Relaxed structures from a DFT study of Zn on Si's site near the interface of amorphous SiO2 on amorphous InGaZnO4 (model 2)

They can include metastable forms and reference structures, such as a clean host or a free molecule. Learned potentials proposed many of the starting structures, and made any amorphous part.

A periodic cell (Ga40In40O300Si69Zn41, charge -1, net moment 1 μB), relaxed in HSE06:
490
Lattice="11 11 0 -11 11 0 0 0 26.7144" pbc="T T T"
In -2.636 5.868 0.109
O 3.505 9.028 0.133
O -7.493 9.114 0.095
In 0.008 9.067 0.065
O -3.647 12.475 0.1
In 0.059 20.018 0.064
Zn -1.724 12.143 0.19
Zn 9.114 12.209 0.248
O 7.033 12.449 0.208
In -2.516 16.808 0.222
O -3.682 3.964 0.531
Zn -0.202 3.616 0.628
Zn -0.177 14.569 0.67
O 6.623 6.717 0.804
O -4.266 7.073 0.781
O -3.827 15.024 0.849
O 6.838 9.38 0.857
O -4.117 9.668 0.947
O 9.823 10.557 0.95
Zn 5.966 11.082 0.973
Ga 2.598 10.514 1.125
Ga -8.357 10.607 1.075
O -1.113 10.553 1.062
Zn 2.614 7.552 1.205
Zn 2.739 18.62 1.224
O -1.282 7.837 1.285
Zn -4.815 11.519 1.343
O -1.198 18.795 1.265
In -5.594 16.023 1.477
Zn 2.57 2.671 1.654
O 3.772 6.16 1.664
O 4.015 17.285 1.704
O -1.386 2.467 1.804
O 1.476 9.191 1.822
O 4.298 10.974 1.802
O -6.636 11.075 1.765
O -1.346 13.405 1.782
Zn 2.446 13.562 1.782
O 1.507 20.271 1.799
O 1.129 4.053 2.063
O -1.928 5.37 2.105
O -9.213 11.979 2.139
O 1.109 15.084 2.086
O -1.77 16.305 2.124
In 8.546 9.219 2.237
O 1.729 11.861 2.185
In -2.47 9.247 2.281
Zn -0.352 0.746 2.41
Zn -0.334 6.632 2.406
Zn -0.237 17.589 2.421
Zn -0.324 11.753 2.475
In -3.06 3.464 2.579
In -5.241 6.691 2.613
O -7.006 14.557 2.631
In -2.984 14.353 2.663
O 1.57 17.894 2.911
O 1.437 6.88 2.975
O 3.646 14.382 2.965
O -4.363 12.79 3.152
In 2.885 16.271 3.175
In 2.808 5.305 3.281
Ga -6.412 10.278 3.432
O 6.663 13.053 3.376
O -3.511 7.651 3.483
Ga 4.599 10.223 3.495
O 8.993 10.854 3.47
O -4.247 16.018 3.538
O -3.189 18.768 3.54
O -2.047 10.796 3.571
Ga 1.689 19.63 3.613
O -4.226 5.087 3.657
Ga 1.636 8.624 3.653
O -7.426 8.781 3.71
O 6.407 10.228 3.726
Ga -2.568 17.054 3.717
In 0.076 3.568 3.77
O 3.5 8.787 3.799
O -4.638 10.144 3.808
Ga -2.508 5.993 3.857
Zn -6.134 13.373 3.926
In 0.096 14.675 3.852
Zn 4.866 13.392 4.052
O 0.194 1.608 4.22
Zn -9.057 11.807 4.229
O 0.22 12.678 4.243
Ga 7.436 11.673 4.347
Zn 1.97 11.838 4.308
O -1.811 4.075 4.393
O -1.853 14.934 4.4
O 4.462 17.281 4.426
O -0.845 17.476 4.408
O -0.965 6.763 4.478
Ga -3.62 11.594 4.451
O 3.915 11.626 4.511
O -7.115 11.655 4.455
O 4.234 6.141 4.6
O 0.927 10.043 4.635
O 0.95 21.017 4.603
O 1.601 4.538 4.997
Zn 6.938 8.664 5.033
Zn 10.092 11.094 5.135
Zn -0.866 11.168 5.146
O 1.603 15.662 5.088
Zn -4.129 8.658 5.153
Ga -5.257 16.176 5.159
Ga 5.747 16.154 5.335
Ga -7.277 7.721 5.468
Ga 3.723 7.717 5.475
O -6.382 14.563 5.498
O 1.806 18.8 5.543
O 1.751 7.8 5.586
O 8.636 12.355 5.617
O 4.601 14.665 5.619
O -2.388 12.331 5.652
O 5.078 9.039 5.931
O -5.991 9.017 6.008
Ga 2.839 3.604 6.091
O 6.628 6.731 6.063
O 8.332 9.618 6.095
Ga 2.804 14.639 6.145
In 0.275 17.335 6.122
In 0.21 6.423 6.161
O -4.361 6.728 6.16
O -2.75 9.58 6.162
O -4.844 11.974 6.205
O 6.174 11.997 6.285
O -8.59 12.795 6.3
O 2.362 12.836 6.286
O -3.974 15.239 6.342
In -1.966 3.244 6.387
O -3.926 4.237 6.412
In -2.004 14.241 6.406
Ga 1.106 9.502 6.478
In 4.356 11.046 6.526
In -6.713 11.1 6.5
Ga 1.106 20.489 6.453
O -10.982 10.988 6.907
O 0.002 10.992 6.932
O 3.954 17.674 7.04
O -1.441 5.319 7.118
O -1.476 16.307 7.127
O 3.926 6.9 7.17
Zn -4.896 13.735 7.195
Ga -3.26 5.794 7.341
O -8.308 9.911 7.272
O 2.706 9.916 7.279
Zn -3.178 11.392 7.295
Zn 7.853 11.387 7.251
Zn 6.167 13.708 7.282
Ga -3.301 16.793 7.26
Ga 0.909 1.504 7.394
O -0.106 3.03 7.364
Ga 0.89 12.515 7.408
O -0.152 14.02 7.399
O -0.127 19.332 7.426
Zn -5.463 7.741 7.516
Zn 5.626 7.807 7.458
O -0.143 8.356 7.485
Ga -1.967 8.858 7.612
Ga -1.95 19.847 7.555
O 2.875 4.166 7.824
O 2.83 15.117 7.909
O -2.995 13.28 8.128
O 8.079 13.282 8.127
O 1.052 6.11 8.198
O 1.047 17.087 8.164
O -2.825 18.412 8.29
Ga 2.955 5.983 8.367
O -2.78 7.394 8.364
Ga 2.955 16.952 8.371
Zn -0.075 4.534 8.598
O -6.566 11.604 8.585
O 4.402 11.627 8.612
Zn -0.114 15.541 8.607
O -2.658 10.127 8.824
O 8.383 10.124 8.78
Zn 3.326 13.488 8.87
Zn -7.673 13.565 8.865
O 5.451 8.786 9.047
O -5.615 14.089 8.964
O 5.43 14.07 9.028
O -3.872 16.294 9.022
O -3.817 5.261 9.084
O -5.599 8.708 9.099
O -9.34 12.507 9.08
O 1.627 12.467 9.094
In -7.455 9.708 9.165
In 3.561 9.693 9.175
Ga 0.639 18.818 9.208
Ga 0.636 7.838 9.265
O 2.546 18.733 9.533
O 2.529 7.781 9.624
Ga -2.387 2.702 9.81
Ga -2.307 6.192 9.837
Ga -2.435 13.702 9.804
O 4.168 16.767 9.813
Ga -2.35 17.207 9.77
O 4.087 5.737 9.856
Ga -5.387 15.674 9.889
Ga 5.647 15.656 9.932
Zn 9.833 10.588 10.007
O 0.486 20.571 10.026
O -1.504 4.395 10.138
O 0.442 9.579 10.092
Zn -1.212 10.589 10.068
O -1.568 15.4 10.131
O -1.028 1.518 10.185
O -1.079 12.523 10.199
O -0.728 18.091 10.189
O -0.696 7.077 10.266
In -3.985 8.975 10.315
In 7.052 9.014 10.272
In -5.71 12.367 10.372
In 5.288 12.357 10.409
Ga 0.7 2 10.539
Ga 0.657 12.989 10.531
O 3.7 13.641 10.847
O -7.282 13.66 10.846
O 1.055 3.792 10.919
O 1.011 14.786 10.898
O -7.555 10.553 11.048
O 3.474 10.543 11.069
O -3.681 13.153 11.097
O 7.376 13.166 11.111
Ga 3.679 18.073 11.129
O -3.164 18.164 11.149
O -3.149 7.144 11.192
Ga 3.634 7.08 11.176
O -4.941 10.649 11.298
O 6.098 10.657 11.311
O 8.722 9.761 11.521
O -2.323 9.744 11.56
Ga 2.76 3.905 11.696
In -9.464 10.091 11.732
Ga 2.718 14.882 11.667
O -5.077 15.763 11.715
In 1.558 10.105 11.753
O 5.923 15.752 11.762
Zn -0.411 4.69 11.921
O -5.738 7.86 11.905
O 5.241 7.86 11.895
Zn -0.48 15.655 11.905
O 0.919 1.089 12.111
O 0.897 12.092 12.108
O 2.981 16.654 12.228
In -1.377 18.95 12.215
O 2.961 5.673 12.291
In -1.37 7.961 12.261
O 2.67 8.263 12.345
O 2.666 19.241 12.258
In 7.639 11.418 12.436
In -3.426 11.406 12.457
In -6.646 9.643 12.738
Zn -4.115 14.398 12.666
Zn 6.935 14.396 12.683
In -4.351 17.436 12.743
In -4.334 6.427 12.779
In 4.377 9.643 12.765
O -0.269 17.306 12.796
O -0.259 6.318 12.864
Zn 1.439 17.992 13.118
Zn 1.421 7.055 13.23
O 0.274 9.066 13.319
O 0.262 20.064 13.267
O 2.618 14.39 13.44
O 2.632 3.394 13.466
O -4.838 12.844 13.507
O 6.206 12.833 13.502
O -2.934 15.713 13.541
O -0.65 3.464 13.634
O -2.923 4.721 13.583
O -0.672 14.44 13.623
O -2.87 7.581 13.843
O -8.587 10.449 13.796
O 2.408 10.51 13.808
O -2.868 18.578 13.812
In 0.962 2.106 13.884
O -2.07 11.675 13.871
O 8.952 11.691 13.891
In 0.96 13.101 13.889
O -5.447 10.482 14.166
O 5.582 10.476 14.191
In 3.487 16.051 14.243
In 3.437 5.078 14.303
O -5.724 6.196 14.428
O 5.266 6.19 14.414
Si 1.113 9.862 14.49
Si 1.1 20.821 14.464
Si -1.811 4.092 14.607
Si -1.848 15.062 14.58
Si -5.415 11.984 14.761
Si 5.626 11.985 14.762
O -10.854 11.027 15.016
O 0.136 11.062 15.012
O 2.149 17.451 14.994
O 2.152 6.499 15.125
Si -1.501 10.957 15.161
Si 9.509 10.951 15.174
O 4.176 12.536 15.24
O -6.855 12.535 15.266
Si -2.852 19.078 15.348
Si -2.87 8.096 15.372
O -2.042 9.465 15.372
O 8.955 9.459 15.359
O -2.723 13.992 15.431
O -2.651 3.016 15.487
O -7.015 8.185 15.621
O 4.024 8.219 15.607
O 1.618 2.43 15.741
Si -5.723 7.217 15.72
Si 5.287 7.21 15.704
O 1.656 13.446 15.732
O 1.393 19.846 15.713
O -1.126 5.026 15.768
O 6.587 8.121 15.8
O -4.439 8.154 15.803
O 1.437 8.921 15.756
O -1.171 15.967 15.766
O -4.42 12.109 16.047
Si 2.472 18.692 15.99
Si 2.521 7.778 16.066
O 6.606 12.149 16.059
Si 3.178 13.403 16.14
O 3.816 3.978 16.196
Si -7.864 13.393 16.167
O 3.889 14.976 16.157
O -2.202 7.203 16.517
O 9.174 11.746 16.532
O -1.835 11.761 16.511
Si -3.041 12.825 16.492
Si 7.992 12.841 16.527
O -2.163 18.184 16.483
O -5.902 6.208 16.972
O 5.072 6.201 16.952
Si -1.599 5.836 17.092
Si -1.646 16.79 17.078
Si 4.624 4.734 17.443
Si 4.666 15.725 17.43
O 2.451 18.33 17.544
O 2.568 7.557 17.649
O -7.861 12.919 17.698
O 3.194 12.947 17.676
O -5.117 14.851 17.828
O -2.72 5.034 17.928
O 5.947 14.891 17.853
O -2.814 16.033 17.9
O -3.061 13.391 18.001
O 7.966 13.401 18.045
O -0.451 6.224 18.163
O -0.505 17.125 18.171
O 0.692 0.813 18.434
O 0.802 11.776 18.437
Si -3.587 3.829 18.54
Si -3.647 14.795 18.506
O 3.656 4.856 18.698
O 3.66 15.783 18.662
Si -8.995 12.737 18.828
Si 2.064 12.771 18.807
Si 2.528 18.831 19.076
Si 2.583 7.958 19.213
O -8.127 9.398 19.184
O 1.453 3.175 19.309
O -1.095 9.814 19.289
O 1.432 14.18 19.275
O -1.21 20.775 19.255
O 3.028 9.483 19.482
Si 10.807 11.031 19.558
Si -0.091 11.07 19.603
Si -0.139 6.597 19.717
Si -0.175 17.497 19.716
O 1.126 18.439 19.745
O 1.124 7.592 19.77
O 3.658 18.047 19.907
O 3.633 7.077 20.04
O -8.146 11.957 19.973
O 2.945 12.095 19.991
O -3.634 3.935 20.146
O -3.707 14.822 20.108
Si 3.789 16.463 20.132
Si 3.821 5.494 20.186
O -1.084 1.097 20.407
Si -8.488 10.434 20.388
O -0.993 12.175 20.387
O 0.166 5.19 20.481
O -1.303 7.47 20.453
O -10.08 10.387 20.549
O 0.082 16.098 20.507
O -1.301 18.412 20.453
Si -1.691 9.038 20.631
Si 2.61 10.625 20.562
Si -1.709 19.971 20.615
Si 1.288 4.026 20.675
O 5.303 5.354 20.747
O 1.015 10.527 20.668
Si 1.262 14.992 20.663
O 5.222 16.245 20.76
O 7.711 9.007 21.005
O -3.279 9.135 20.98
O 2.621 15.805 21.016
O 2.68 4.77 21.061
Si -4.506 4.51 21.39
Si -4.628 15.311 21.351
O 0.957 2.92 21.797
O -7.812 10.003 21.757
Si -1.536 11.634 21.826
O 1.046 13.877 21.806
O 9.842 9.931 21.859
O -1.135 10.017 21.855
Si 9.426 11.544 21.859
O -3.153 11.622 21.891
O 3.247 10.497 22.013
O 7.814 11.468 22.027
O -5.477 14.124 21.994
Si -3.734 10.122 22.227
O -3.733 5.598 22.267
O 5.685 9.859 22.34
Si 7.278 9.935 22.289
O -5.318 10.043 22.306
O 5.96 14.28 22.28
O -3.719 16.084 22.414
Si -6.752 10.53 22.845
O -6.788 12.119 22.938
O -0.925 1.501 22.976
Si 4.466 10.636 23.04
O -0.873 12.536 22.984
Si 0.453 2.337 23.204
Si 0.55 13.286 23.214
O -1.538 4.983 23.439
O -2.193 7.458 23.417
O 4.948 12.135 23.357
Si -6.019 13.467 23.38
O -1.323 15.89 23.457
O -2.424 18.14 23.484
Si -2.828 5.965 23.557
Si 5.395 13.649 23.633
Si -2.787 16.567 23.622
O -3.139 9.806 23.701
O 7.841 9.551 23.766
O 1.493 12.245 24.037
O -7.204 14.422 24.029
O -9.596 12.334 24.052
O 0.409 3.59 24.202
O 0.696 6.2 24.188
O 4.053 14.397 24.198
O -7.153 9.888 24.26
O 0.599 14.508 24.254
O 0.997 17.028 24.294
Si -2.125 8.749 24.398
O 4.029 9.979 24.435
O -4.839 13.238 24.401
Si -0.333 4.976 24.487
Si -0.141 15.897 24.539
Si -2.225 19.419 24.461
O 3.059 7.509 24.66
O -0.693 9.267 24.848
O 6.542 13.794 24.778
O 3.316 18.354 24.809
O -0.771 19.878 24.892
O -3.533 5.754 24.963
O -3.404 16.152 25.06
Si 1.879 6.55 25.238
Si -6.967 8.721 25.344
Si 3.971 8.664 25.361
Si 2.135 17.404 25.387
O 5.495 8.124 25.511
O -5.376 8.496 25.493
Si 3.4 3.771 25.55
Si 1.293 1.4 25.678
O 2.502 5.106 25.658
Si 1.344 12.31 25.666
Si 3.559 14.566 25.725
O -2.828 8.308 25.815
Zn -4.407 14.436 25.754
O -2.948 18.889 25.845
O 2.829 15.99 25.909
O -0.812 4.984 26.058
O -0.702 15.939 26.077
O -0.133 1.941 26.225
O 2.464 2.517 26.226
O -0.06 12.901 26.2
O -9.387 10.935 26.261
O 1.632 10.854 26.272
O 2.506 13.394 26.262
Si 6.441 13.905 26.398
O 1.228 7.279 26.519
O -6.293 14.907 26.461
Si 6.632 8.064 26.639
Si -4.23 8.436 26.6
O 1.389 18.188 26.582
O 4.851 14.231 26.679

A periodic cell (Ga40In40O300Si69Zn41, charge -2), relaxed in HSE06:
490
Lattice="11 11 0 -11 11 0 0 0 26.7144" pbc="T T T"
In -2.624 5.781 0.08
O 3.51 9.048 0.136
O -7.477 9.106 0.065
In -0.009 9.074 0.082
In 0.064 20.053 0.058
Zn -1.804 12.143 0.194
Zn 9.092 12.21 0.248
O 7.016 12.427 0.194
In -2.562 16.768 0.18
O -3.64 12.435 0.264
O -3.68 3.921 0.521
Zn -0.176 3.592 0.628
Zn -0.16 14.584 0.644
O -4.292 6.906 0.725
O 6.625 6.771 0.788
O 6.865 9.413 0.865
Zn -4.912 11.306 0.908
O -3.841 15.112 0.87
O -4.193 9.468 0.956
O 9.834 10.588 0.964
Zn 5.956 11.081 0.998
Ga 2.59 10.526 1.132
Ga -8.351 10.604 1.06
O -1.124 10.565 1.071
Zn 2.614 7.574 1.209
Zn 2.73 18.618 1.208
O -1.289 7.868 1.315
O -1.16 18.859 1.283
In -5.584 16.081 1.488
Zn 2.604 2.678 1.671
O 3.764 6.181 1.669
O -6.618 11.063 1.706
O 4.001 17.287 1.699
O -1.385 2.47 1.799
O 1.477 9.196 1.83
O 4.286 10.984 1.817
Zn 2.464 13.564 1.785
O 1.535 20.274 1.789
O -1.232 13.497 1.906
O 1.133 4.051 2.067
O -1.926 5.362 2.097
O -9.189 11.982 2.129
O 1.159 15.107 2.053
O -1.758 16.346 2.097
O 1.723 11.873 2.193
In 8.559 9.222 2.251
In -2.5 9.288 2.28
Zn -0.34 0.757 2.402
Zn -0.349 6.651 2.414
Zn -0.241 17.624 2.423
Zn -0.339 11.753 2.481
In -3.057 3.459 2.587
In -5.25 6.681 2.599
In -3.012 14.331 2.628
O -7.038 14.587 2.7
O 1.575 17.91 2.914
O 1.424 6.884 2.987
O 3.675 14.389 2.953
In 2.862 16.263 3.165
In 2.804 5.324 3.292
Ga -6.363 10.321 3.395
O -4.338 12.957 3.416
O 6.665 13.047 3.376
O -3.531 7.65 3.463
Ga 4.592 10.226 3.507
O 8.993 10.861 3.483
O -4.269 16.065 3.533
O -3.196 18.771 3.541
O -2.033 10.823 3.578
Ga 1.721 19.646 3.603
O -4.229 5.082 3.656
Ga 1.631 8.628 3.66
O -7.393 8.82 3.706
O 6.398 10.231 3.737
In 0.028 14.627 3.729
Ga -2.564 17.047 3.7
In 0.075 3.579 3.77
Ga -2.522 6.003 3.843
O 3.493 8.792 3.808
O -4.604 10.174 3.819
Zn -6.124 13.427 3.986
Zn 4.87 13.396 4.057
O 0.211 1.617 4.206
Zn -9.036 11.813 4.216
Ga 7.438 11.669 4.349
Zn 1.969 11.84 4.308
O 0.233 12.677 4.287
O -1.814 4.07 4.394
O -7.095 11.668 4.445
O -1.869 14.992 4.392
O 4.46 17.285 4.419
O -0.856 17.541 4.406
O -0.98 6.758 4.48
Ga -3.6 11.636 4.474
O 3.909 11.634 4.516
O 4.225 6.156 4.612
O 0.927 10.041 4.649
O 0.969 21.028 4.593
O 1.563 4.578 5.04
Zn 6.933 8.657 5.032
Zn -4.122 8.676 5.139
Zn 10.107 11.116 5.125
O 1.58 15.641 5.058
Zn -0.857 11.158 5.161
Ga -5.253 16.195 5.159
Ga 5.739 16.161 5.333
Ga -7.259 7.734 5.454
Ga 3.715 7.726 5.489
O 1.825 18.809 5.538
O 1.746 7.798 5.596
O 8.634 12.358 5.622
O -6.394 14.605 5.567
O 4.594 14.671 5.622
O -2.357 12.319 5.705
O 5.067 9.048 5.942
O -5.976 9.022 6.015
Ga 2.821 3.629 6.117
In 0.227 6.391 6.14
O 6.621 6.747 6.084
O 8.309 9.624 6.106
Ga 2.785 14.641 6.129
In 0.297 17.31 6.076
O -4.356 6.731 6.155
O -2.733 9.569 6.155
O -4.833 11.97 6.27
O 6.164 12.005 6.292
O -8.596 12.814 6.294
O 2.386 12.83 6.32
O -3.965 15.255 6.344
In -1.974 3.247 6.389
O -3.931 4.241 6.412
In -1.995 14.255 6.384
Ga 1.115 20.489 6.439
Ga 1.105 9.495 6.491
In -6.699 11.097 6.491
In 4.34 11.06 6.531
O -10.979 10.991 6.895
O 0.011 10.984 6.956
O 3.965 17.683 7.035
O -1.441 5.319 7.121
O -1.468 16.317 7.128
O 3.914 6.903 7.186
Zn 7.843 11.386 7.246
Zn -4.895 13.754 7.194
Ga -3.26 5.798 7.337
O -8.304 9.924 7.266
O 2.707 9.908 7.29
Zn -3.168 11.406 7.322
Zn 6.156 13.716 7.277
Ga -3.294 16.801 7.261
Ga 0.91 1.505 7.389
O -0.118 3.023 7.374
Ga 0.889 12.517 7.411
O -0.155 14.018 7.413
O -0.12 19.347 7.425
Zn -5.453 7.75 7.513
Zn 5.618 7.812 7.464
O -0.142 8.351 7.497
Ga -1.941 19.852 7.546
Ga -1.961 8.854 7.607
O 2.841 4.163 7.861
O 2.826 15.125 7.897
O -2.991 13.307 8.137
O 8.071 13.284 8.13
O 1.053 17.099 8.146
O 1.047 6.114 8.207
O -2.811 18.422 8.3
Ga 2.949 5.982 8.382
O -2.784 7.397 8.369
Ga 2.959 16.956 8.356
Zn -0.074 4.536 8.594
O -6.583 11.617 8.594
O 4.401 11.622 8.621
Zn -0.117 15.559 8.585
O -2.651 10.126 8.825
O 8.39 10.129 8.78
Zn -7.673 13.547 8.865
Zn 3.322 13.495 8.86
O -5.615 14.099 8.973
O 5.423 14.073 9.027
O -3.867 16.307 9.029
O -3.82 5.262 9.084
O -5.598 8.714 9.101
O 5.451 8.776 9.063
O -9.351 12.498 9.081
O 1.627 12.469 9.102
In -7.456 9.716 9.159
In 3.563 9.688 9.179
Ga 0.641 18.823 9.191
Ga 0.632 7.834 9.264
O 2.549 18.742 9.533
O 2.527 7.779 9.638
Ga -2.39 2.707 9.806
Ga -2.31 6.194 9.836
Ga -2.425 13.717 9.804
O 4.16 16.767 9.812
Ga -2.34 17.215 9.771
O 4.089 5.736 9.867
Ga -5.38 15.682 9.891
Ga 5.642 15.659 9.928
Zn 9.843 10.593 9.999
O 0.49 20.574 10.025
O -1.506 4.398 10.141
O 0.443 9.574 10.102
Zn -1.201 10.594 10.06
O -1.56 15.412 10.139
O -1.036 1.522 10.201
O -1.082 12.527 10.216
O -0.714 18.093 10.194
O -0.698 7.076 10.274
In -3.976 8.983 10.304
In 7.071 9.021 10.255
In -5.699 12.375 10.366
In 5.285 12.356 10.407
Ga 0.697 2.001 10.539
Ga 0.658 12.994 10.534
O 3.699 13.641 10.846
O 1.055 3.79 10.927
O -7.287 13.647 10.852
O 1.014 14.784 10.917
O -7.552 10.548 11.05
O 3.476 10.54 11.075
O -3.673 13.163 11.102
O 7.372 13.172 11.111
Ga 3.672 18.078 11.122
O -3.152 7.149 11.191
Ga 3.633 7.08 11.181
O -3.157 18.171 11.151
O -4.933 10.655 11.297
O 6.105 10.656 11.308
O 8.733 9.765 11.519
O -2.316 9.748 11.559
Ga 2.764 3.903 11.692
In -9.46 10.089 11.731
Ga 2.723 14.883 11.67
O -5.077 15.765 11.721
In 1.559 10.104 11.758
O 5.918 15.755 11.761
Zn -0.413 4.694 11.914
O -5.744 7.859 11.907
O 5.237 7.853 11.909
Zn -0.477 15.663 11.904
O 0.919 1.087 12.111
O 0.898 12.09 12.111
O 2.98 16.657 12.23
In -1.37 18.953 12.212
O 2.955 5.672 12.293
In -1.37 7.962 12.257
O 2.664 19.242 12.262
O 2.669 8.263 12.356
In -3.407 11.417 12.443
In 7.65 11.425 12.42
In -6.64 9.646 12.732
Zn -4.114 14.4 12.671
Zn 6.927 14.396 12.68
In -4.346 17.44 12.742
In -4.339 6.432 12.774
In 4.381 9.639 12.764
O -0.27 17.308 12.807
O -0.265 6.316 12.871
Zn 1.438 17.995 13.119
Zn 1.419 7.05 13.228
O 0.27 9.065 13.324
O 0.265 20.065 13.272
O 2.626 14.39 13.446
O 2.641 3.392 13.466
O -4.827 12.838 13.509
O 6.205 12.829 13.5
O -0.649 3.459 13.63
O -2.925 4.719 13.58
O -0.673 14.44 13.628
O -2.936 15.713 13.553
O -2.873 7.583 13.843
O -8.584 10.453 13.798
O 2.402 10.513 13.814
O -2.863 18.578 13.814
In 0.969 2.108 13.879
O -2.07 11.676 13.879
O 8.947 11.68 13.893
In 0.961 13.103 13.884
O -5.452 10.476 14.175
O 5.57 10.472 14.198
In 3.487 16.057 14.241
In 3.445 5.077 14.299
O -5.721 6.195 14.433
O 5.272 6.188 14.418
Si 1.11 9.859 14.495
Si 1.105 20.824 14.465
Si -1.813 4.085 14.599
Si -1.848 15.061 14.586
Si -5.411 11.979 14.76
Si 5.623 11.982 14.759
O -10.851 11.028 15.017
O 0.133 11.056 15.025
O 2.151 17.455 15.001
O 2.154 6.491 15.122
Si 9.512 10.943 15.173
Si -1.503 10.956 15.168
O 4.176 12.541 15.242
O -6.851 12.537 15.261
Si -2.868 8.093 15.373
O -2.048 9.466 15.379
O 8.967 9.45 15.368
O -2.721 13.992 15.442
Si -2.849 19.074 15.35
O -2.654 3.006 15.475
O -7.01 8.185 15.63
O 4.026 8.213 15.613
O 1.623 2.434 15.739
Si -5.72 7.213 15.726
Si 5.292 7.208 15.707
O 1.649 13.442 15.73
O 1.4 19.852 15.717
O -1.128 5.013 15.767
O -4.434 8.145 15.816
O 6.589 8.123 15.8
O 1.439 8.914 15.758
O -1.167 15.964 15.773
Si 2.475 18.696 15.996
Si 2.521 7.77 16.064
O -4.421 12.108 16.052
O 6.605 12.14 16.055
Si 3.171 13.404 16.137
O 3.826 3.978 16.195
Si -7.858 13.394 16.162
O 3.876 14.979 16.158
O -2.186 7.2 16.511
O 9.175 11.74 16.53
O -1.839 11.759 16.52
Si -3.043 12.825 16.501
Si 7.992 12.833 16.516
O -2.17 18.176 16.488
O -5.905 6.203 16.977
O 5.084 6.2 16.957
Si -1.602 5.826 17.087
Si -1.646 16.785 17.086
Si 4.629 4.734 17.445
Si 4.66 15.72 17.428
O 2.564 7.538 17.645
O 2.453 18.337 17.552
O -7.856 12.914 17.692
O 3.184 12.946 17.674
O -5.116 14.851 17.843
O 5.939 14.875 17.837
O -2.738 5.033 17.914
O -2.809 16.025 17.91
O -3.066 13.387 18.011
O 7.967 13.396 18.032
O -0.457 6.2 18.165
O -0.502 17.126 18.174
O 0.696 0.806 18.424
O 0.79 11.774 18.433
Si -3.595 3.819 18.524
Si -3.646 14.793 18.523
O 3.648 4.858 18.69
O 3.663 15.778 18.667
Si -8.993 12.732 18.819
Si 2.054 12.767 18.804
Si 2.53 18.831 19.086
Si 2.577 7.945 19.207
O -8.118 9.396 19.203
O -1.209 20.775 19.249
O 1.454 3.171 19.296
O -1.102 9.8 19.283
O 1.427 14.176 19.278
O 3.018 9.474 19.463
Si 10.807 11.03 19.55
Si -0.102 11.059 19.596
Si -0.142 6.58 19.716
Si -0.175 17.499 19.72
O 1.117 7.582 19.762
O 1.125 18.442 19.751
O 3.656 18.041 19.914
O 3.624 7.071 20.043
O -8.145 11.958 19.968
O 2.936 12.085 19.982
O -3.646 3.91 20.128
O -3.701 14.823 20.123
Si 3.792 16.458 20.138
Si 3.821 5.487 20.183
O -1.084 1.104 20.389
O -1.307 7.454 20.448
Si -8.489 10.44 20.398
O -1.006 12.159 20.383
O -1.303 18.416 20.448
O 0.17 5.177 20.482
O -10.082 10.39 20.544
Si 2.601 10.612 20.548
O 0.088 16.099 20.508
Si -1.694 9.023 20.627
Si -1.713 19.975 20.612
Si 1.292 4.012 20.669
O 5.304 5.348 20.729
O 1.007 10.514 20.656
Si 1.261 14.987 20.669
O 5.23 16.25 20.76
O 7.707 9.016 20.998
O -3.283 9.117 20.974
O 2.626 15.793 21.02
O 2.684 4.756 21.057
Si -4.602 15.352 21.372
Si 6.498 15.497 21.378
O 0.968 2.897 21.783
O 9.837 9.945 21.848
O -7.826 10.027 21.778
Si -1.541 11.617 21.825
Si 9.419 11.557 21.842
O 1.042 13.869 21.807
O -1.138 10 21.851
O -3.156 11.598 21.899
O 3.24 10.474 21.995
O 7.805 11.484 21.994
O -5.425 14.176 22.063
O -3.687 5.569 22.23
Si -3.74 10.099 22.225
O 5.681 9.86 22.337
O -5.327 10.047 22.275
Si 7.274 9.951 22.281
O 5.95 14.28 22.275
O -3.69 16.195 22.37
Si -6.741 10.56 22.843
O -6.77 12.15 22.916
O -0.934 1.516 22.958
Si 4.453 10.629 23.028
O -0.881 12.526 22.976
Si 0.462 2.321 23.194
Si 0.536 13.28 23.216
O 4.923 12.135 23.325
O -1.479 4.968 23.409
O -2.169 7.428 23.398
Si -5.994 13.483 23.419
O -1.32 15.918 23.424
Si -2.786 5.928 23.526
O -2.347 18.211 23.451
Si 5.376 13.642 23.622
Si -2.766 16.644 23.608
O -3.163 9.752 23.697
O 7.849 9.597 23.756
O 1.468 12.239 24.049
O -9.608 12.3 24.041
O -7.183 14.424 24.077
O 0.456 3.576 24.191
O 0.746 6.182 24.195
O 4.037 14.39 24.187
O -7.101 9.913 24.267
O 0.575 14.502 24.251
O 0.991 17.021 24.27
Si -2.135 8.708 24.398
O 3.999 9.985 24.421
O -4.843 13.19 24.443
Si -0.288 4.961 24.476
Si -0.156 15.901 24.522
Si -2.195 19.477 24.45
O 3.093 7.497 24.688
O 6.524 13.77 24.766
O 3.281 18.368 24.752
O -3.501 5.682 24.919
O -0.718 9.251 24.862
O -0.749 19.967 24.878
O -3.39 16.265 25.027
Si 1.91 6.54 25.265
Si -6.966 8.702 25.314
Si 3.984 8.682 25.368
Si 2.122 17.41 25.363
O 5.524 8.199 25.501
O -5.387 8.387 25.455
Si 3.407 3.743 25.601
Si 1.27 1.383 25.669
O 2.539 5.102 25.704
Si 1.31 12.312 25.68
Si 3.542 14.566 25.715
O -2.836 8.213 25.798
O -2.915 18.957 25.834
O 2.833 16.002 25.886
O -0.783 4.958 26.042
Zn -4.44 14.004 26.064
O -0.697 15.942 26.062
O -0.158 1.93 26.2
O 2.427 2.497 26.225
O -0.096 12.889 26.222
O -9.405 10.919 26.257
O 1.616 10.857 26.283
O 2.479 13.405 26.256
Si 6.425 13.88 26.388
O 1.233 7.284 26.523
Si 6.667 8.112 26.625
Si -4.25 8.277 26.569
O -6.334 14.787 26.583
O 1.388 18.197 26.559
O 4.837 14.222 26.665
